First-principles data

Compound & Case & Method & Remark & ¹⁷O quadrupole coupling constant (C_Q) [MHz] \\
\hline
low-density a-InGaZnO$_4$ model with ρ = 5.53 g·cm⁻³ & O atom (bonded to 1 In and 3 Zn; 3.70 Å from the defect) at interstitial H (charge +1; as a hydroxyl; nearest metals Ga at 2.3 Å, Zn at 2.6 Å, Zn at 2.9 Å, Zn at 3.6 Å and Zn at 3.6 Å) & LAK on r²SCAN geometries & such values missed their lab check; a learned potential made the glass; includes a lasting rearrangement of the glass & 1.63 \\